DFT results

formula  space group  case  functional  remark  result
monoclinic CoSiTi  P21/m, No. 11  (010)-oriented surface, t_film = 7.3 Å  HSE06  -  computed band gap 0.00 eV
hexagonal Al3As2P  P63mc, No. 186  (10-10)-oriented surface, t_film = 10.3 Å  HSEsol  -  electron affinity 3.72 eV
tetragonal AgO4PZn  I-4, No. 82  (100)-oriented surface, t_film = 12.8 Å  LDA  doubtful: it includes the strain energy of another functional's geometry  surface energy 0.67 J/m2
tetragonal Nb5Ta2Ti  I4/mmm, No. 139  neutral Nb_Ti center, 32-atom simulation cell  HSE06  -  density of states within about 0.4 eV of the Fermi level 1.233 states/eV per atom
tetragonal AlPd2Pt  I4/mcm, No. 140  (101)-oriented surface, t_film = 4.4 Å  r2SCAN+SOC  -  work function 5.09 eV
orthorhombic Al3IrSc4  Pmmm, No. 47  neutral Va_Al center (next to 6 Al and 8 Sc), vs. pure elements, 32 atoms/cell  HSE06  doubtful: it includes the strain energy of another functional's geometry  defect formation energy 1.80 eV
tetragonal Al4Co5In  P4/mmm, No. 123  (110)-oriented surface, t_film = 4.0 Å  PBEsol  -  computed band gap 0.00 eV
BCsH4  -  (001) slab, slab thickness of about 14 Å, indexed in the ordered cell, H atoms nearest the surface replaced with Br  TASK  -  density of states within about 0.2 eV of the Fermi level 0.088 states/eV per atom
AgAu5  -  (10-10) slab, approximately 9 Å in thickness, {11-20}-oriented in the parent hexagonal frame, copper in place of the outermost gold  PBEsol  -  mean distance to the nearest neighbour 2.528 Å; height between the outermost atoms 6.334 Å; distance from a replaced site to the nearest atom of the rest of the film 2.507 Å
orthorhombic Hf4TiZr3  Pmn21, No. 31  W_Zr center (site 1 of 2), site fraction 1/12  HSE06  -  substitution energy 1.40 eV
Nb2VC2  C2/m  (001) surface, 11.0 Å film  r2SCAN  -  surface energy 2.74 J/m2
hexagonal Mg14NiZr  P-6m2, No. 187  neutral Va_Mg center (next to 10 Mg and 2 Zr), 32-atom simulation cell  PBEsol  -  density of states within about 0.4 eV of the Fermi level 0.545 states/eV per atom
tetragonal CuGeSiTi  P4/nmm, No. 129  (100)-oriented surface, t_film = 10.8 Å  PBEsol  -  surface energy 2.07 J/m2
tetragonal RhW  P4/mmm, No. 123  (110)-oriented surface, t_film = 9.7 Å  WC  -  density of states within about 0.2 eV of the Fermi level 0.859 states/eV per atom
tetragonal Fe3Mn  I4/mmm, No. 139  -  PET-OMat-S (machine-learned potential)  -  elastic constant C44 128.1 GPa; Poisson's ratio (Hill average) 0.102; longitudinal speed of sound in a polycrystal 4.072 km/s; transverse speed of sound in a polycrystal 2.712 km/s; elastic Debye temperature 394.1 K
Sc3NiGa3Si2  P31m  neutral Si vacancy, 27-atom cell  r2SCAN+SOC  -  density of states within about 0.4 eV of the Fermi level 0.410 states/eV per atom
tetragonal Al3AuLa2Zn4  P-4m2, No. 115  neutral La_Al center (4-fold site), 30-atom simulation cell  PBEsol  -  density of states within about 0.4 eV of the Fermi level 0.436 states/eV per atom
Pd3V2S8  -  P substituting for S (3-fold site) in a sheet, 12.5% P  HSE06  doubtful  work function 6.75 eV
orthorhombic Ir2Si  Pnma, No. 62  (001)-oriented surface, t_film = 11.5 Å  LDA  doubtful: it includes the strain energy of another functional's geometry  surface energy 2.49 J/m2
tetragonal Mo5Nb4Ti  P4/mmm, No. 123  -  PBEsol  -  energy of formation -0.11 eV/atom
monoclinic HfS2Se3TeZr2  Cm, No. 8  -  HSE12s  -  computed band gap 0.59 eV
tetragonal Al10CuPtW4  I4/mmm, No. 139  Fe_Al center (next to 8 Al and 4 W), Fe doping level: 10%  r2SCAN+SOC  -  density of states within about 0.4 eV of the Fermi level 0.438 states/eV per atom; net spin moment of the cell 4.526 μB; largest spin moment on one atom 3.057 μB; largest orbital moment on one atom, in size 0.086 μB
tetragonal BeCd3S4  I-42m, No. 121  (100)-oriented surface, t_film = 14.0 Å  HSE06  -  electron affinity 5.08 eV
Pd5In2Ge  Pbam  (100) surface, 5.6 Å film  r2SCAN  -  work function 4.54 eV